First-principles data

Q: What does harmonic transition-state theory on RPBE//rev-vdW-DF2 give for the elementary step CH₃CH(CH₃)CH(CH₃)CH₃* + * → CH₃CH(CH₃)C(CH₃)CH₃* + H* on Ru(10-15)?
A: The log10 of the backward rate constant in s⁻¹ (300 °C, per site at unit coverages) is 5.8 and the log10 of the reaction probability per collision from the gas (300 °C) is -13.2.

Q: What does transition-state theory on r2SCAN+rVV10 give for the reaction Si-H + NH3 → Si-NH2 + H2 of one molecule with one Si-H bond in a-SiC:H with 42 at.% H (modeled as Si₄₀C₄₄H₆₀) (at one 1.49 Å bond picked as typical, with the attacked Si bonded to 2 H and 2 C, and the leaving H to 1 Si) (remark: not checked against measurements; the glass is a bond-switching model; no tunnelling or back reaction)?
A: The log10 of the prefactor in s⁻¹ (including the zero-point term, 900 °C) is 12.1.

Task: estimate the PBEsol + harmonic transition-state theory on rescaled r2SCAN geometries and vibrations result for Brᵢ migration in cubic Ir (iridium) [Fm-3m, cubic] (under 1 bar each of HBr and H2, as if the solution stayed dilute and no compound formed) (remark: not checked against measurements; the small cell strains the interstitial, raising its energy; the small cell strains the saddle, raising its energy).
Answer: log10 of the permeability in atoms/(m s) (100 °C) -155.7, log10 of the permeability in atoms/(m s) (400 °C) -78.7 and log10 of the permeability in atoms/(m s) (800 °C) -42.8

Task: estimate the r2SCAN+rVV10 + transition-state theory with a kT/h prefactor result for a regular Hf-O bond near the interface of amorphous HfO2 on amorphous In3GaZn2O8 (1.7 Å into the amorphous HfO2 from interface 2, total charge 0, reaction: Hf-O + H2 → Hf-H + H-O) (remark: one path at one site in one model; not checked against measurements).
Answer: log10 of the zero-point-corrected forward rate per second (at 125 °C) -1.0, log10 of the zero-point-corrected forward rate per second (at 400 °C) 4.9, log10 of the zero-point-corrected reverse rate per second (at 125 °C) 8.4 and log10 of the zero-point-corrected reverse rate per second (at 400 °C) 10.5

Q: What does HISS give for an O vacancy in amorphous In-Ga-Zn oxide (In:Ga:Zn = 4:1:1) (174-atom sample no. 4, Fermi level at the conduction band minimum, against ½O2) (remark: a learned potential made the glass; not checked against measurements; the highest saddle's energy is only estimated; corrected for the glass's own relaxation)?
A: The lowest formation energy plus long-range migration barrier (charge +2) is 3.64 eV.

Q: What does PBEsol on r2SCAN+rVV10 geometries give for a protonic defect bonded to O at the (010) 180° domain wall of ferroelectric orthorhombic ZrO₂ (space group Pca2₁) (with the tetragonal pattern kept and the polar layers in register, charge +1, defect at (0.25, 0.75, 0.25) of the non-polar parent's cell, 3-fold O site, one defect per 54 Å² of wall) (remark: not checked against measurements; the proton changes its anion as the wall passes; uncorrected for its images' field, which can attract the wall)?
A: The size of its energy difference between the two domains is 0.008 eV.

Task: estimate the HSE06 ΔSCF on r2SCAN+rVV10 geometries result for a C atom (in C13H17Hf; bonded to 3 H and Hf) of the adsorbed product of the step O-H* + Hf(MeCp)2Me(OMe) → O-Hf(MeCp)2Me* + MeOH on α-cristobalite SiO₂(101) surface with 4.9 single silanol groups per nm² (coverage 0.61 per nm²) (remark: its lab check passed, but had no case like this; the product may have lower forms).
Answer: core-level C 1s binding energy (from the vacuum level of the adsorbate-free surface, calibrated to one measured line) 288.82 eV

Q: What does harmonic transition-state theory on RPBE//rev-vdW-DF2 give for PO* → O* + P* on Al-terminated RuAl(100)?
A: The log10 of the forward rate constant in s⁻¹ (200 °C) is 8.3, the log10 of the forward rate constant in s⁻¹ (300 °C) is 9.1, the log10 of the forward rate constant in s⁻¹ (400 °C) is 9.7 and the log10 of the backward rate constant in s⁻¹ (300 °C, per site at unit coverages) is 0.4.

Task: estimate the r2SCAN+rVV10 with HSE06 band edges result for a B interstitial (Bᵢ) in 2H-molybdenum ditelluride [P6₃/mmc, hexagonal] (remark: a lower state may be missing).
Answer: highest stable charge 1 e and lowest stable charge -1 e

Task: estimate the HSE06 ΔSCF on r2SCAN geometries result for an In atom (neighbours O at 2.12, 2.21, 2.22, 2.25 and 2.46 Å; H at 1.79 Å; nearest metal Ga at 3.09 Å; 1.79 Å from the defect) at an O vacancy holding two H (charge 0; as two H on metals; the missing O was bonded to 2 In, 1 Ga and 1 Zn; nearest metals Ga at 1.8 Å, In at 2.2 Å, In at 2.3 Å, Zn at 2.3 Å and In at 3.6 Å) in a-InGaZnO₄ (cooling rate 270 K/ps) (remark: not checked against measurements; a learned potential made the glass).
Answer: core-level In 3d binding-energy shift (relative to its element's mean in the defect-free film) -0.54 eV

Task: estimate the rev-vdW-DF2//r2SCAN+rVV10 result for the reaction Ni* + 2 Cl* + CH3OH(g) → Ni vacancy + NiCl(OCH3)(g) + HCl(g) at a top Ni atom (originally bonded to 5 Cl) on NiCl₂ (10-14) surface (1.44 nm² cell) (remark: r2SCAN+rVV10 missed its lab check on which materials etch).
Answer: overall reaction energy per atom removed 3.18 eV

Task: estimate the r2SCAN+rVV10 result for the reaction Si-H + H2O → Si-OH + H2 of one molecule with one Si-H bond in a-SiCN:H with 39 at.% H (modeled as Si₃₆N₂₂C₂₈H₅₄) (lowest found in a search over such bonds) (remark: this method missed its lab check on reaction energies; the glass is a bond-switching model).
Answer: reaction energy (from the free gas and the empty glass, with the by-product removed to the gas, negative if favourable) -1.28 eV